{"formula": "La₆Ru₂Ag", "sg": "C2/m", "xc": "r2SCAN", "V_zz(Ru) [×10²¹ V/m²]": 21.6, "asymmetry parameter of the electric field gradient at Ru": 0.04, "abs(C_Q) for Ru [MHz]": 240, "highest-frequency Ru NQR line [MHz]": 71.9, "V_zz(Ag) [×10²¹ V/m²]": 5.82, "asymmetry parameter of the electric field gradient at Ag": 0.98}
{"formula": "alpha-beryllium nitride", "xc": "r2SCAN", "V_zz(Be) [×10²¹ V/m²]": 0.27, "asymmetry parameter of the electric field gradient at Be": 0.97, "abs(C_Q) for Be [MHz]": 0.352, "highest-frequency Be NQR line [MHz]": 0.201}
{"formula": "CaCu₅", "sg": "P6/mmm", "xc": "r2SCAN", "V_zz(Ca) [×10²¹ V/m²]": 2.64, "asymmetry parameter of the electric field gradient at Ca": 0.00, "abs(C_Q) for Ca [MHz]": 2.60, "highest-frequency Ca NQR line [MHz]": 0.557}
{"formula": "PaON", "sg": "Pnma", "xc": "r2SCAN", "V_zz(Pa) [×10²¹ V/m²]": 12.5, "asymmetry parameter of the electric field gradient at Pa": 0.96, "V_zz(O) [×10²¹ V/m²]": 0.34, "asymmetry parameter of the electric field gradient at O": 0.70, "abs(C_Q) for O [MHz]": 0.210, "highest-frequency O NQR line [MHz]": 0.058}
{"formula": "Sr4AlSb4", "sg": "P42/nmc", "xc": "r²SCAN+rVV10", "V_zz(Sr) [×10²¹ V/m²]": -1.78, "asymmetry parameter of the electric field gradient at Sr": 0.38, "abs(C_Q) for Sr [MHz]": 13.1, "highest-frequency Sr NQR line [MHz]": 2.16, "V_zz(Al) [×10²¹ V/m²]": 0.27, "asymmetry parameter of the electric field gradient at Al": 0.00}
{"formula": "Sn₄SeS₃", "sg": "Pm", "xc": "r²SCAN+rVV10", "V_zz(Se) [×10²¹ V/m²]": -6.76, "asymmetry parameter of the electric field gradient at Se": 0.48}
{"formula": "Ca₂Mg₁₅In₂", "sg": "R-3m", "xc": "r2SCAN", "V_zz(Ca) [×10²¹ V/m²]": 0.61, "asymmetry parameter of the electric field gradient at Ca": 0.00, "abs(C_Q) for Ca [MHz]": 0.602, "highest-frequency Ca NQR line [MHz]": 0.129, "V_zz(In) [×10²¹ V/m²]": -1.75, "asymmetry parameter of the electric field gradient at In": 0.00}
{"formula": "Sc3RhGa12", "sg": "P4/mmm", "xc": "r2SCAN", "V_zz(Rh) [×10²¹ V/m²]": 1.52, "asymmetry parameter of the electric field gradient at Rh": 0.00}
{"formula": "RbAlBr₆", "sg": "P1", "xc": "r²SCAN+rVV10", "V_zz(Rb) [×10²¹ V/m²]": -2.15, "asymmetry parameter of the electric field gradient at Rb": 0.67, "abs(C_Q) for Rb [MHz]": 6.93, "highest-frequency Rb NQR line [MHz]": 3.72, "V_zz(Al) [×10²¹ V/m²]": -0.35, "asymmetry parameter of the electric field gradient at Al": 0.35}
{"formula": "LaYMo₂Si₂C", "sg": "Cm", "xc": "r2SCAN", "V_zz(La) [×10²¹ V/m²]": -2.48, "asymmetry parameter of the electric field gradient at La": 0.07, "abs(C_Q) for La [MHz]": 12.3, "highest-frequency La NQR line [MHz]": 2.64, "V_zz(Y) [×10²¹ V/m²]": 1.77, "asymmetry parameter of the electric field gradient at Y": 0.46}
{"formula": "CaAgBiS₃", "sg": "P2₁/m", "xc": "r2SCAN", "V_zz(Bi) [×10²¹ V/m²]": -14.7, "asymmetry parameter of the electric field gradient at Bi": 0.25, "abs(C_Q) for Bi [MHz]": 150, "highest-frequency Bi NQR line [MHz]": 24.9}
{"formula": "Zr₃O", "sg": "R-3c", "xc": "r2SCAN", "V_zz(Zr) [×10²¹ V/m²]": -3.71, "asymmetry parameter of the electric field gradient at Zr": 0.63, "abs(C_Q) for Zr [MHz]": 15.8, "highest-frequency Zr NQR line [MHz]": 4.44, "V_zz(O) [×10²¹ V/m²]": -0.24, "asymmetry parameter of the electric field gradient at O": 0.00}
{"formula": "Sr₅Ca₂Zn₂", "sg": "Cmce", "xc": "r2SCAN", "V_zz(Ca) [×10²¹ V/m²]": 0.43, "asymmetry parameter of the electric field gradient at Ca": 0.93, "abs(C_Q) for Ca [MHz]": 0.426, "highest-frequency Ca NQR line [MHz]": 0.083, "V_zz(Zn) [×10²¹ V/m²]": -1.19, "asymmetry parameter of the electric field gradient at Zn": 0.46}
{"formula": "Ca₃Mg₂Zn₇", "sg": "R-3m", "xc": "r2SCAN", "V_zz(Mg) [×10²¹ V/m²]": -0.49, "asymmetry parameter of the electric field gradient at Mg": 0.00, "abs(C_Q) for Mg [MHz]": 2.33, "highest-frequency Mg NQR line [MHz]": 0.700}
{"formula": "Ag5Au4Zn4", "sg": "I4/m", "xc": "r2SCAN", "V_zz(Zn) [×10²¹ V/m²]": 1.73, "asymmetry parameter of the electric field gradient at Zn": 0.94, "abs(C_Q) for Zn [MHz]": 5.10, "highest-frequency Zn NQR line [MHz]": 1.36}
{"formula": "Ca₂Mn₂Zn₁₅", "sg": "R-3m", "xc": "r2SCAN", "V_zz(Ca) [×10²¹ V/m²]": 0.12, "asymmetry parameter of the electric field gradient at Ca": 0.18, "abs(C_Q) for Ca [MHz]": 0.120, "highest-frequency Ca NQR line [MHz]": 0.026, "V_zz(Mn) [×10²¹ V/m²]": 2.01, "asymmetry parameter of the electric field gradient at Mn": 0.18}
{"formula": "ScZrGa₄", "sg": "Imm2", "xc": "r2SCAN", "V_zz(Sc) [×10²¹ V/m²]": -1.49, "asymmetry parameter of the electric field gradient at Sc": 0.20, "abs(C_Q) for Sc [MHz]": 7.92, "highest-frequency Sc NQR line [MHz]": 1.69, "V_zz(Zr) [×10²¹ V/m²]": -3.84, "asymmetry parameter of the electric field gradient at Zr": 0.35}
{"formula": "Rb₃Ba₂NpTe₆", "sg": "C2/m", "xc": "r²SCAN+rVV10", "V_zz(Ba) [×10²¹ V/m²]": 2.51, "asymmetry parameter of the electric field gradient at Ba": 0.30, "abs(C_Q) for Ba [MHz]": 14.3, "highest-frequency Ba NQR line [MHz]": 7.28}
{"formula": "Zr₇Bi", "sg": "Fm-3m", "xc": "r2SCAN", "V_zz(Bi) [×10²¹ V/m²]": 0.00}
{"formula": "Mg3Ga3Sn", "sg": "Cmmm", "xc": "r2SCAN", "V_zz(Sn) [×10²¹ V/m²]": -6.63, "asymmetry parameter of the electric field gradient at Sn": 0.24}
{"formula": "Cs2LiNbS4", "sg": "P-1", "xc": "r²SCAN+rVV10", "V_zz(Li) [×10²¹ V/m²]": -0.057, "asymmetry parameter of the electric field gradient at Li": 0.52, "abs(C_Q) for Li [MHz]": 0.055, "highest-frequency Li NQR line [MHz]": 0.029, "V_zz(Nb) [×10²¹ V/m²]": 2.52, "asymmetry parameter of the electric field gradient at Nb": 0.57}
{"formula": "LiAc₃B₂O₈", "sg": "P-3m1", "xc": "r2SCAN", "V_zz(Li) [×10²¹ V/m²]": -0.13, "asymmetry parameter of the electric field gradient at Li": 0.00, "abs(C_Q) for Li [MHz]": 0.125, "highest-frequency Li NQR line [MHz]": 0.063, "V_zz(B) [×10²¹ V/m²]": -0.49, "asymmetry parameter of the electric field gradient at B": 0.00}
{"formula": "KNaZrS₃", "sg": "C2/c", "xc": "r²SCAN+rVV10", "V_zz(K) [×10²¹ V/m²]": 0.97, "asymmetry parameter of the electric field gradient at K": 0.82, "abs(C_Q) for K [MHz]": 1.41, "highest-frequency K NQR line [MHz]": 0.779, "V_zz(Na) [×10²¹ V/m²]": -0.44, "asymmetry parameter of the electric field gradient at Na": 0.64}
{"formula": "Cs₂LiAlP₂", "sg": "Ibam", "xc": "r²SCAN+rVV10", "V_zz(P) [×10²¹ V/m²]": -1.94, "asymmetry parameter of the electric field gradient at P": 0.40}